Calculated properties

PBEsol gives NbFe₂In (Fm3̄m) (+1% biaxial strain parallel to (110)) a near-Fermi-level density of states (DOS, window half-width ≈ 0.2 eV) of 0.335 states/eV per atom, a mean Fermi velocity ⟨v_F⟩ of 1.655 10⁵ m/s, a ΔE vs. the undeformed cell of 3.204 meV/atom and a mean in-plane stress σ_∥ (positive = tensile) of 3.594 GPa. r2SCAN+SOC gives Ni3Sb (P63/mmc) a near-Fermi-level density of states (DOS, window half-width ≈ 0.2 eV) of 0.747 states/eV per atom. WC predicts that SrZrSO6 (P312) has a calculated smallest valence-to-conduction band gap at the same k-point of 2.277 eV. PBEsol gives ScAgGa (Imm2) an electron-phonon coupling strength λ of 0.281 and an average distance an electron travels between collisions at room temperature of 7.421 nm. r²SCAN predicts that RbCN (Pmmn) has an effective mass of electrons of 1.18 m_0. PBEsol gives anatase TiO2 (I41/amd) (+3% shear strain between [001] and [100]) an ε_∞ (isotropic average) of 6.663 and a static refractive index n(0) averaged over directions of 2.581. In the lab, unstrained TiO2 (anatase, I41/amd) shows an electronic permittivity of 6.25 (at 600 nm) and a refractive index of 2.6 (at 589 nm, natural mineral). r²SCAN predicts that AgCdAlS₃ (Cm) has a calculated band gap of 1.40 eV. PBEsol gives GaGeP (P3m1) (+4.5% shear strain between [0001] and [11-20]) a calculated smallest valence-to-conduction band gap at the same k-point of 0.719 eV. PBEsol predicts that Al₄NP₂As (Pmm2) (+0.5% strain applied along the [001] axis) has a calculated smallest valence-to-conduction band gap at the same k-point of 0.732 eV. vdW-DF3-opt2 gives KHg₂InSe₄ (I222) a formation energy of -0.52 eV per atom. HSEsol gives Ga₄NSb₃ (Pmm2) a calculated band gap of 0.00 eV. r²SCAN gives ScBiSe (I4/mmm) a formation energy of -1.00 eV per atom. r2SCAN+D3(BJ) predicts that iodine(V) fluoride (Cmc2₁) has a lowest q = 0 optical phonon frequency ν_opt (minus sign if imaginary) of -42.15 cm⁻¹. r²SCAN predicts that Ga₃AlSb₂As₂ (Amm2) has a theoretical density of 5.062 g/cm^3, a mean distance to the closest neighbouring atom of 2.529 angstrom, a lattice parameter a of 4.181 angstrom, a lattice parameter b of 8.357 angstrom, a c lattice constant of 11.82 angstrom and an avg. distance from Sb to its 4 NNs of 2.621 angstrom. PBEsol predicts that MgAuGaSe₃ (Cm) (cell parameters taken from MgAgGaSe₃) has a near-Fermi-level density of states (DOS, window half-width ≈ 0.2 eV) of 0.049 states/eV per atom. SevenNet-l3i5 (machine-learned potential) predicts that Ti₄SiC₂Sb (P6̄m2) has a formation energy of -0.81 eV per atom. PBEsol predicts that Ta2RuAlN2 (P4/nmm) has a K_0 of 222 GPa. PBEsol predicts that YRuZn (P6̄m2) has a cell volume per atom of 18.6 Å³ per atom. LDA gives NbNiAl (F4̄3m) a calculated band gap of 0.00 eV. HISS+SOC gives MgCdSi₂SbP₃ (P1) a calculated band gap of 1.86 eV. PBEsol gives TaW₂Ga (P4/mmm) a near-Fermi-level density of states (DOS, window half-width ≈ 0.2 eV) of 0.695 states/eV per atom, a mean Fermi velocity ⟨v_F⟩ of 3.604 10⁵ m/s, a Hill-averaged shear modulus G_H of 100.8 GPa, an E_Hill of 265.6 GPa, a stiffness matrix element C11 of 321.7 GPa and a stiffness matrix element C12 of 206.0 GPa. PBEsol gives Cd3Hg5S6Se2 (P3m1) a stiffness matrix element C44 of 13.35 GPa, a ν (Hill average) of 0.375, a speed of sound (longitudinal, polycrystalline) of 3.418 km s⁻¹, a polycrystalline transverse sound velocity of 1.528 km s⁻¹ and a Debye temperature from elastic wave velocities of 173.3 K. SevenNet-l3i5 (machine-learned potential) predicts that LaY3Sc4Sb4 (I4mm) has a K_0 of 69 GPa. PBEsol gives InGaSbAs (P4/nmm) a cell volume per atom of 22.7 Å³ per atom. HSE06 predicts that MgCdSn₂P₂As₂ (P1) (+1.5% strain applied along the [100] axis) has a calculated smallest valence-to-conduction band gap at the same k-point of 1.169 eV, a ΔE vs. the undeformed cell of 0.971 meV/atom and an axial stress under uniaxial loading (tensile positive) of 0.795 GPa. AM05 gives LaZnGa (P6₃/mmc) a formation energy of -0.52 eV per atom. PBEsol gives MgO2 (Pa-3) a K_0 of 136 GPa. r2SCAN+SOC predicts that ScIn₃ (I4/mmm) has a near-Fermi-level density of states (DOS, window half-width ≈ 0.2 eV) of 0.524 states/eV per atom and a mean Fermi velocity ⟨v_F⟩ of 7.202 10⁵ m/s. PBEsol predicts that TaNbAl (I4mm) has a directionally averaged resistivity–mean free path product of 9.854 10⁻¹⁶ Ω m², a ρ_0λ within the basal plane of 11.66 10⁻¹⁶ Ω m², a ρ_0 × λ (∥ c) of 7.524 10⁻¹⁶ Ω m², a ν (Hill average) of 0.343, a speed of sound (longitudinal, polycrystalline) of 4.997 km s⁻¹ and a polycrystalline transverse sound velocity of 2.444 km s⁻¹. HSE06 gives K3F2Br (Immm) a calculated smallest valence-to-conduction band gap at the same k-point of 5.839 eV, a Hill-averaged shear modulus G_H of 10.45 GPa, an E_Hill of 26.88 GPa, a ν (Hill average) of 0.286, a speed of sound (longitudinal, polycrystalline) of 3.726 km s⁻¹ and a polycrystalline transverse sound velocity of 2.040 km s⁻¹. HISS+SOC gives La₂PtNiB₂N₂ (P4̄m2) a calculated band gap of 0.00 eV. HSE06 gives Y₃Sc₂InN₆ (C2/m) a cell volume per atom of 13.2 Å³ per atom.